Computed values

1T-HfS$_{2}$ (space group P$\bar{3}$m1), W dopant on a Hf site by DD-RSH-CAM => r$_{min}$(W–S), charge state q = +2 2.29 Å, displacement of W from the lattice site in charge state +2 0.29 Å, r$_{min}$(W–S), charge state q = +1 2.29 Å, displacement of W from the lattice site in charge state +1 0.14 Å, r$_{min}$(W–S), charge state q = 0 2.45 Å, displacement of W from the lattice site in charge state 0 0.00 Å
the gas-phase reaction Si(CH3)3(N(C(CH3)(NCH(CH3)2))(CH(CH3)2)) → Si(CH3)3(NHCH(CH3)2) + CH3CH(CH3)NCCH2 by rev-vdW-DF2//PBE0-D3(BJ) (remark: not checked against measurements) => heat of reaction, ΔH, at 298 K 109.8 kJ/mol
a-InGaO (In:Ga = 3:1), O atom (bonded to 3 In; 3.16 Å from the defect) at an O vacancy (charge +2; the missing O was bonded to 4 In; nearest metals In at 2.3 Å, In at 2.3 Å, In at 2.5 Å, In at 3.0 Å and In at 3.2 Å) by LAK on r²SCAN geometries (remark: such values missed their lab check; a learned potential made the glass; includes a lasting rearrangement of the glass) => ¹⁷O quadrupole coupling C_Q (eQV_zz/h) 5.26 MHz
*HCO → *CO + *H on NbSi$_{2}$(10$\bar{1}$2) (Si-terminated) by harmonic transition-state theory on optB88-vdW//rev-vdW-DF2 (remark: the same calculation in rev-vdW-DF2 missed its lab check on barriers; the surface itself rearranges) => 200 °C forward rate constant, log10(k/s⁻¹) 2.9, 300 °C forward rate constant, log10(k/s⁻¹) 4.8, 400 °C forward rate constant, log10(k/s⁻¹) 6.1, log₁₀(k_−1/s⁻¹), reverse step, per site with θ = 1 for each reacting adsorbate, T = 300 °C 0.8
amorphous InGaZnO4 of low density (5.24 g/cm³), Ga atom (neighbours O at 1.92, 1.93, 2.03 and 2.15 Å; H at 1.59 Å; nearest metal Zn at 2.95 Å; 1.59 Å from the defect) at an O vacancy holding two H (charge 0; as two H on metals; the missing O was bonded to 2 Ga and 1 Zn; nearest metals Ga at 1.9 Å, Zn at 2.1 Å, Ga at 2.2 Å, In at 3.4 Å and Ga at 3.7 Å) by HSE06 ΔSCF on r²SCAN geometries (remark: not checked against measurements; a learned potential made the glass) => Ga 2p BE shift vs. mean Ga BE of the defect-free film 0.28 eV
gas-phase DI channel e⁻ + NiOBr → 2e⁻ + NiBr⁺ + O by CCSD(T)//ωB97X-D3(BJ) (remark: not checked against measurements; a ground state's spin is unsure) => minimum energy thermochemically required for the reaction at 0 K 12.52 eV
gaseous FeCpCl(CO), name: carbonylchloro(cyclopentadienyl)iron by ωB97M-V//ωB97X-D3(BJ) (remark: not checked against measurements; a ground state's spin is unsure) => ionization energy without geometry relaxation 7.93 eV, adiabatic ionization energy (AIE) 7.60 eV, vertical electron affinity (VEA) 1.32 eV, adiabatic electron affinity 1.67 eV, VDE of the anion 2.45 eV
one In atom on defect-free freestanding single-layer 1T-TiS$_{2}$, activated state for permeation through the membrane by r²SCAN+rVV10 => energy penalty for distorting the sheet 5.08 eV
gaseous WO2S⁺, doublet, cation of: dioxosulfidotungsten by ωB97X-D3(BJ) => W(center)–O(ligand) distance 1.673 Å, W–S interatomic distance 2.243 Å, θ_O-W-O 107 °, ∠O–W–S 103 °
Ru on W's site in free-standing monolayer 2H-WSe2 by HSE (remark: such values missed their lab check) => trap level E$_{t}$ − E$_{v}$ (2+/1+) -0.20 eV, trap depth E$_{c}$ − E$_{t}$ (2+/1+) 2.28 eV, position of the +2/+1 defect transition level relative to E$_{vac}$ -5.68 eV, trap level E$_{t}$ − E$_{v}$ (1+/0) 0.62 eV, trap depth E$_{c}$ − E$_{t}$ (1+/0) 1.45 eV, position of the +1/0 defect transition level relative to E$_{vac}$ -4.85 eV
Ag (space group Fm$\bar{3}$m), substrate-free layer, 1.85 nm thick, parallel to the (100) plane, 9-monolayer film, J ∥ [011], 300 K by r²SCAN (remark: not checked against measurements) => conductance per unit width in the ballistic limit (Fermi energy shifted by -0.2 eV) 20.8 G₀/nm, conductance per unit width in the ballistic limit (Fermi energy shifted by -0.1 eV) 20.6 G₀/nm, conductance per unit width in the ballistic limit (Fermi energy shifted by +0.1 eV) 20.9 G₀/nm, conductance per unit width in the ballistic limit (Fermi energy shifted by +0.2 eV) 21.5 G₀/nm
t-phase HfO$_{2}$ (P42/nmc) with 3.12% Ba (cation-site basis) and 1.56% compensating O vacancies (O-site basis), polar-phase (001) in-plane lattice, ε$_{∥}$ = -2%, this phase in its lowest-energy epitaxial orientation, single quasirandom Hf$_{31}$BaO$_{63}$ supercell by LDA (remark: not checked against measurements; the tetragonal cell is distorted, and is tetragonal only on average) => average high-frequency dielectric constant ε$_{∞}$ 5.18
ZB InP, Rh dopant on an In site by DD-RSH-CAM => q$_{min}$ (lowest stable charge state) -1 e
the aqueous cleavage of the Si-O bond of Si(OH)3-OSi(OH)3 (a cluster model of SiO2) by water, 2 further explicit waters, in pure water, associative path by ωB97M-V/SMD//B3LYP-D4 (remark: this method missed its lab check) => Gibbs free energy of activation ΔG‡ at 25 °C for the greatest climb from the reactants or any previously reached minimum 88.5 kJ/mol, log10 of the Eyring rate constant per bond (s⁻¹) in pure water at 25 °C -2.7
[Y(H$_{3}$SiO$_{4}$)(H$_{2}$O)$_{7}$]²⁺(aq), dodecahedral, singlet, ligand bound by 1 O, protonated at O ×3; ligand, in any protonation state: silicate by ωB97M-V/SMD//B3LYP-D4 with no outer waters => IAO charge on Y 1.44 e, partial charge of the coordinated H$_{3}$SiO$_{4}$ group in the intrinsic atomic orbital basis -0.53 e, mean IAO fragment charge per aquo ligand 0.16 e, IAO charge on the most positive H 0.434 e
a-Al$_{2}$O$_{3}$ (7.2 OH/nm²), reaction O-H* + MoCl5 → O-MoCl4* + HCl at a full inhibitor layer of (dimethylamino)trimethylsilane (bound by SiMe3(NMe2) + H* → SiC3H9* + C2H7N; 2.7 per nm²), A = 1.11 nm², P = 10 Pa by transition-state theory on rev-vdW-DF2//r²SCAN+rVV10 (remark: not checked against measurements; one patch of a glass that a learned potential made; the slab has a lower form; with estimated vibrations) => lg(r$_{net}$ / s⁻¹) per site, competing pathways excluded, T = 250 °C -7.3, lg(r$_{net}$ / s⁻¹) per site, competing pathways excluded, T = 400 °C -5.9, lg(r$_{net}$ / s⁻¹) per site, competing pathways excluded, T = 550 °C -5.0